Calculated properties

Formula; Space group; Method; Result
As2P; P1; r²SCAN; "electron density of states mass 0.78 m_e; effective density of conduction states at 300 K 1.7e+19 per cm³; distance to the next conduction band 0.23 eV; hole mass 0.60 m_e; hole density of states mass 0.63 m_e; effective density of valence states at 300 K 1.3e+19 per cm³"
Dion–Jacobson layered perovskite RbLaNb2O7; P4/mmm; r²SCAN; "electron density of states mass 1.4 m_e; effective density of conduction states at 300 K 4.4e+19 per cm³; distance to the next conduction band 0.03 eV; hole mass 3.0 m_e; hole density of states mass 6.2 m_e; effective density of valence states at 300 K 3.8e+20 per cm³"
sulvanite Cu3NbTe4; P-43m; r2SCAN+rVV10; "electron density of states mass 2.3 m_e; effective density of conduction states at 300 K 8.7e+19 per cm³; distance to the next conduction band 0.40 eV; hole mass 0.56 m_e; hole density of states mass 1.2 m_e; effective density of valence states at 300 K 3.2e+19 per cm³"
SrHI (strontium hydride iodide); P4/nmm; r2SCAN+rVV10; "electron density of states mass 0.76 m_e; effective density of conduction states at 300 K 1.7e+19 per cm³; distance to the next conduction band 0.00 eV; hole mass 0.71 m_e; hole density of states mass 0.85 m_e; effective density of valence states at 300 K 2e+19 per cm³"
Li2ThBr6 (lithium thorium bromide); P-31m; r2SCAN+rVV10; "electron density of states mass 17 m_e; effective density of conduction states at 300 K 1.7e+21 per cm³; distance to the next conduction band 0.07 eV; hole mass 2.7 m_e; hole density of states mass 5.0 m_e; effective density of valence states at 300 K 2.8e+20 per cm³"
FeVO4 (iron vanadate); I-4; r2SCAN+U; "electron density of states mass 4.1 m_e; effective density of conduction states at 300 K 2.1e+20 per cm³; distance to the next conduction band of its spin 0.04 eV; hole mass 7.9 m_e; hole density of states mass 9.2 m_e; effective density of valence states at 300 K 7e+20 per cm³"
Cs2NiH4; I4/mmm; r²SCAN; "electron density of states mass 0.91 m_e; effective density of conduction states at 300 K 2.2e+19 per cm³; distance to the next conduction band 1.15 eV; hole mass 12 m_e; hole density of states mass 16 m_e; effective density of valence states at 300 K 1.6e+21 per cm³"
K2TiOSe2; C2/m; r2SCAN+rVV10; "electron density of states mass 7.4 m_e; effective density of conduction states at 300 K 5e+20 per cm³; distance to the next conduction band 0.05 eV; hole mass 2.2 m_e; hole density of states mass 3.1 m_e; effective density of valence states at 300 K 1.4e+20 per cm³"
Cs2NaYCl6 (cesium sodium yttrium chloride); Fm-3m; r2SCAN+rVV10; "electron density of states mass 4.0 m_e; effective density of conduction states at 300 K 2e+20 per cm³; distance to the next conduction band 0.00 eV; hole mass 2.4 m_e; hole density of states mass 8.8 m_e; effective density of valence states at 300 K 6.6e+20 per cm³"
K3GeO3(NH2); P-1; r²SCAN; "electron density of states mass 0.45 m_e; effective density of conduction states at 300 K 7.5e+18 per cm³; distance to the next conduction band 2.25 eV; hole mass 31 m_e; hole density of states mass 16 m_e; effective density of valence states at 300 K 1.7e+21 per cm³"
Pd3As2S8; P-3m1; r2SCAN+rVV10; "electron density of states mass 0.81 m_e; effective density of conduction states at 300 K 1.8e+19 per cm³; distance to the next conduction band 0.85 eV; hole mass 1.6 m_e; hole density of states mass 2.8 m_e; effective density of valence states at 300 K 1.1e+20 per cm³"
B2CS; I-42d; r²SCAN; "electron density of states mass 0.93 m_e; effective density of conduction states at 300 K 2.3e+19 per cm³; distance to the next conduction band 0.67 eV; hole mass 0.37 m_e; hole density of states mass 0.86 m_e; effective density of valence states at 300 K 2e+19 per cm³"
CsMnRuCl6; P312; r2SCAN+U+rVV10; "electron density of states mass 8.3 m_e; effective density of conduction states at 300 K 6e+20 per cm³; distance to the next conduction band of its spin 1.54 eV; distance to the conduction bottom of the other spin 1.38 eV; hole mass 10 m_e; hole density of states mass 8.4 m_e"
Fr2SbCl5; I4mm; r2SCAN+rVV10; "electron density of states mass 1.2 m_e; effective density of conduction states at 300 K 3.1e+19 per cm³; distance to the next conduction band 0.93 eV; hole mass 2.8 m_e; hole density of states mass 6.2 m_e; effective density of valence states at 300 K 3.9e+20 per cm³"
Nd2W2O7(TeO3)2; P-1; r²SCAN; "electron density of states mass 5.3 m_e; effective density of conduction states at 300 K 3e+20 per cm³; distance to the next conduction band 0.09 eV; hole mass 4.7 m_e; hole density of states mass 5.2 m_e; effective density of valence states at 300 K 3e+20 per cm³"
SrPdS2 (strontium palladium sulfide); Cmcm; r²SCAN; "electron density of states mass 1.3 m_e; effective density of conduction states at 300 K 3.9e+19 per cm³; distance to the next conduction band 0.77 eV; hole mass 1.9 m_e; hole density of states mass 6.6 m_e; effective density of valence states at 300 K 4.2e+20 per cm³"
MgVO3; Cmcm; r2SCAN+U; "electron density of states mass 8.1 m_e; effective density of conduction states at 300 K 5.8e+20 per cm³; distance to the next conduction band of its spin 0.10 eV; hole mass 48 m_e; hole density of states mass 36 m_e; effective density of valence states at 300 K 5.4e+21 per cm³"
FrCuCm2S4; Cmcm; r2SCAN+rVV10; "electron density of states mass 0.93 m_e; effective density of conduction states at 300 K 2.2e+19 per cm³; distance to the next conduction band of its spin 0.00 eV; hole mass 2.3 m_e; hole density of states mass 3.4 m_e; effective density of valence states at 300 K 1.6e+20 per cm³"
Co2Fe3P6TeO24; P1; r2SCAN+U; "electron density of states mass 1.2 m_e; effective density of conduction states at 300 K 3.4e+19 per cm³; distance to the next conduction band of its spin 1.49 eV; distance to the conduction bottom of the other spin 1.59 eV; hole mass 7.9 m_e; hole density of states mass 5.4 m_e"
Na3BeO3; P21/c; r²SCAN; "electron density of states mass 12 m_e; effective density of conduction states at 300 K 1e+21 per cm³; distance to the next conduction band of its spin 0.00 eV; distance to the conduction bottom of the other spin 3.48 eV; hole mass 16 m_e; hole density of states mass 13 m_e"
RbGaUCl6 (rubidium gallium uranium chloride); P-31c; r2SCAN+U; "electron density of states mass 23 m_e; effective density of conduction states at 300 K 2.8e+21 per cm³; distance to the next conduction band of its spin 0.00 eV; distance to the conduction bottom of the other spin 0.89 eV; hole mass 5.4 m_e; hole density of states mass 3.8 m_e"
Cs2CaEuSb2 (cesium calcium europium antimonide); P-4m2; r2SCAN+rVV10; "electron density of states mass 0.56 m_e; effective density of conduction states at 300 K 1e+19 per cm³; distance to the next conduction band of its spin 0.02 eV; distance to the next valence band of its spin 0.00 eV"
Li2BeCl4 (lithium beryllium chloride); I-42m; r²SCAN; "electron density of states mass 0.50 m_e; effective density of conduction states at 300 K 8.9e+18 per cm³; distance to the next conduction band 0.32 eV; hole mass 5.4 m_e; hole density of states mass 12 m_e; effective density of valence states at 300 K 1.1e+21 per cm³"
VOF (vanadium(III) oxyfluoride); P21; r2SCAN+U; "electron density of states mass 4.6 m_e; effective density of conduction states at 300 K 2.5e+20 per cm³; distance to the next conduction band of its spin 0.02 eV; distance to the conduction bottom of the other spin 1.49 eV; hole mass 5.4 m_e; hole density of states mass 4.0 m_e"